First-principles data

crystal & case & functional & remark & in-plane surface stress τ in the direction of the 2.98 Å cell vector (positive in tension) [N/m] & transverse surface stress (90° to the 2.98 Å cell axis, tensile > 0) [N/m] & shear surface stress along the 2.98 Å cell edge (absolute value) [N/m] \\
\hline
cubic GaN (100) slab model (rock salt, Fm-3m, 9 cation layers, no substrate) & before adsorption & r2SCAN+rVV10 & not checked against measurements & 4.12 & 4.11 & 0.00 \\